| formula | case | functional | remark | atoms-in-molecules (AIM) charge on Hf in the ground state [e] | final-state partial charge on Hf from Bader analysis, including the charge of the core hole [e] |
|---|---|---|---|---|---|
| hydroxylated monoclinic HfO2(-111), with 2.3 terminal OH and 2.3 bridging OH per nm² | surface Hf atom (bonded to 6 O and H; 1.6 Å below the adsorbate-free surface's top heavy atom) beside the adsorbed product of the step O-SiH2(NEt2)* + H2O → O-SiH2(OH)* + HNEt2 (earlier: SiH2(NEt2)2 binds at O-H and loses NEt2 as HNEt2), coverage 0.76 per nm² | r2SCAN on r2SCAN+rVV10 geometries | the product may have lower forms | 2.61 | 2.73 |